DFT results

CH3-terminated a-SiO2 (a proxy for SiOCH, with Si-CH3 and OH coverages of 2.8 and 1.4 nm⁻², respectively) holding the species formed in O-H* + MoO2Br2 → O-MoO2Br* + HBr, H2 adsorbed, 1.45 nm² periodic slab model
functional: optB88-vdW//r2SCAN+rVV10
remark: not checked against measurements; one patch of a glass that a learned potential made; the slab may have a lower form
non-dissociative adsorption energy (negative if bound): -0.09 eV